DFT results

At the r²SCAN level, Ni3Cu4Au2 (C2/m) shows a plasma energy ħω_p of 4.86 eV, a Fermi-surface rms average of vF of 4.68 ×10⁵ m/s, a ρ0 × λ of 11.7 ×10⁻¹⁶ Ω m², a lowest Drude plasma frequency of 4.44 eV, an ωp,max of 5.21 eV and a resistivity–mean free path product along the best axis of 10.6 ×10⁻¹⁶ Ω m².

At the r²SCAN+rVV10 level, LiReBr6 (C2/m, No. 12) shows a plasma energy ħω_p of 1.18 eV, a Fermi-surface rms average of vF of 1.82 ×10⁵ m/s, a ρ0 × λ of 71.7 ×10⁻¹⁶ Ω m², a lowest Drude plasma frequency of 0.58 eV, an ωp,max of 1.71 eV and a resistivity–mean free path product along the best axis of 36.5 ×10⁻¹⁶ Ω m².

According to r²SCAN, ZrMn5Al7 (Cm, No. 8) has a plasma energy ħω_p of 1.45 eV, a Fermi-surface rms average of vF of 1.47 ×10⁵ m/s, a ρ0 × λ of 37.0 ×10⁻¹⁶ Ω m², a lowest Drude plasma frequency of 1.31 eV, an ωp,max of 1.57 eV and a resistivity–mean free path product along the best axis of 33.4 ×10⁻¹⁶ Ω m².

According to r²SCAN, BaPd5P2 (Immm, No. 71) has a plasma energy ħω_p of 3.49 eV, a Fermi-surface rms average of vF of 3.52 ×10⁵ m/s, a ρ0 × λ of 16.4 ×10⁻¹⁶ Ω m², a lowest Drude plasma frequency of 2.27 eV, an ωp,max of 4.52 eV and a resistivity–mean free path product along the best axis of 10.8 ×10⁻¹⁶ Ω m².